Simulation summary

- CoNiSi4 (R-3m): rSCAN density of states within about 0.4 eV of the Fermi energy 0.171 states/eV per atom
- trigonal ordered Hf0.5Ti0.5Se2 (P-3m1), neutral interstitial hafnium (Hf_{i}), periodic cell with 24 atoms: rVV10 density of states within about 0.4 eV of the Fermi energy 0.420 states/eV per atom
- trigonal ordered PbS0.5Se0.5(11-20) surface (P3m1), film 10.4 angstroms in thickness: TPSS VBM depth below vacuum 4.41 eV
- orthorhombic Pb3SSe2(001) surface (Immm), film 6.5 angstroms in thickness: PBE average nearest-neighbor distance 2.975 Å, slab thickness between the outermost nuclei 4.231 Å, smallest interatomic separation 2.918 Å
- monoclinic CaZrCo4Si4(010) surface (C2/m), film 7.6 angstroms in thickness: PW91 workfunction 3.97 eV
- trigonal In5AlP4As2 (P3m1): r2SCAN lattice parameter a 4.163 Å, unit-cell edge length c 20.53 Å
- cubic ordered AlAs0.75P0.25 (P-43m): MACE-MPA-0+D3(BJ) (machine-learned potential) atomic volume 22.1 Å^3/atom
- monoclinic InGaAl4N6 (Pm): HSE06@PBE calculated energy band gap 3.21 eV
- cubic CoP3 (Im-3): PBE (remark: doubtful) density of states within about 0.4 eV of the Fermi energy 0.048 states/eV per atom
- monoclinic ScInAl4N6 (Cm), substitutional cadmium on the aluminum site (Cd_{Al}) (site 2 of 2), 25% Cd doping: LDA (remark: doubtful) net magnetic moment of the simulation cell (spin only) 0.354 μ_B, largest atomic spin magnetic moment 0.093 μ_B
- La3LuO6 (P3m1), (11-20) surface, 7.7 Å film: PBE average nearest-neighbor distance 2.243 Å, slab thickness between the outermost nuclei 6.333 Å, smallest interatomic separation 2.086 Å
- orthorhombic VNbO4 (Imm2): PET-OMat-S (machine-learned potential) softest optical mode frequency at q = 0 (negative if unstable) 91.37 cm-1
- rhombohedral BN, two-dimensional structure, 2 layers thick: rev-vdW-DF2 (remark: doubtful) E_vac − E_CBM 1.52 eV; vs expt.: BN (cubic, F-43m): electron affinity = -0.3 eV
- rhombohedral MoW2N3 (R32), substitutional chlorine on the nitrogen site (Cl_{N}), on 1 of 12 sublattice sites: r2SCAN density of states within about 0.4 eV of the Fermi energy 0.446 states/eV per atom
- rhombohedral ordered Hf0.8Zr0.2N (R-3m), neutral vacant nitrogen site (Vac_{N}) (site 2 of 3), periodic cell with 40 atoms: PBEsol mean outward displacement of first-shell atoms from the defect site 0.034 Å, maximum displacement of a host atom from its unrelaxed position 0.035 Å
- WMoSi4 (Cmme), (110) surface, 7.8 Å film: r2SCAN density of states within about 0.2 eV of the Fermi energy 0.410 states/eV per atom
- LiGe (I41/a), (110) surface, 10.5 Å film: PBE surface formation energy 0.53 J m-2
- trigonal Mg2Zn2SSe3 (P3m1), substitutional phosphorus on the sulfur site (P_{S}), on 1 of 4 sublattice sites: LDA (remark: doubtful: the moment doesn't fit the electron count, so bands are partly filled on this k-mesh) net magnetic moment of the simulation cell (spin only) 0.778 μ_B, largest atomic spin magnetic moment 0.421 μ_B
- V3B4 (Immm), (100) surface, 5.9 Å film: LDA density of states within about 0.2 eV of the Fermi energy 0.536 states/eV per atom
- tetragonal CoNiCu(110) surface (I4mm), film 3.5 angstroms in thickness: PBEsol average nearest-neighbor distance 2.346 Å, slab thickness between the outermost nuclei 1.756 Å, smallest interatomic separation 2.284 Å
- AgIn, (100) film, about 7 Å thick (on the ordered crystal's own axes), with Al for the outermost In: PBE density of states within about 0.2 eV of the Fermi energy 0.343 states/eV per atom
- orthorhombic CoCuGeSi (Pmn2_1): SevenNet-0 (machine-learned potential) (remark: without LO-TO splitting) top zone-centre optical mode 317 cm-1
- rock-salt PbSe, substitutional phosphorus on the selenium site (P_{Se}), on 1 of 16 sublattice sites: r2SCAN energy of substitution 2.05 eV
- monoclinic ordered Hf0.4Zr0.6N (C2/m), neutral vacant hafnium site (Vac_{Hf}), 30-site supercell, all Δμ = 0 relative to the elemental phases: PBEsol defect formation enthalpy ΔHf 2.88 eV
- orthorhombic HfSiO4(010) surface (Cmmm), film 9.8 angstroms in thickness: PBEsol surface formation energy 1.52 J m-2
- tetragonal ordered Sn0.75Ge0.25O (I4mm): TPSS (remark: doubtful) harmonic mean of the directional hole effective masses 1.492 m₀
- triclinic Mg2ZnCdCl8 (P-1): PBE+D3(BJ) theoretical density 3.095 g cm⁻³, average nearest-neighbor distance 2.506 Å, lattice parameter a 6.233 Å, cell length b 7.333 Å, unit-cell edge length c 7.336 Å, average distance between Cd and its 6 nearest neighbours 2.619 Å
- rhombohedral K4PtPd (R-3m): PET-MAD-S 1.6 (machine-learned potential) softest optical mode frequency at q = 0 (negative if unstable) 39.15 cm-1
- monoclinic TiGe2O6(001) surface (C2), film 17.3 angstroms in thickness: PBEsol VBM depth below vacuum 8.36 eV
- chalcopyrite AgInSe2 (I-42d), (110) surface, 6.4 Å film: LDA calculated Eg^dir 1.254 eV; vs expt.: bulk AgInSe2 (chalcopyrite, I-42d): band gap = 1.23 eV
- CdCl2-type NiI2 (R-3m), sheet, 1 layer: LDA (remark: not the ground state) VBM depth below vacuum 5.28 eV
- hexagonal AlB2(11-20) surface (P6/mmm), film 7.5 angstroms in thickness: PBE (remark: doubtful: it includes the strain energy of another functional's geometry) surface formation energy 2.26 J m-2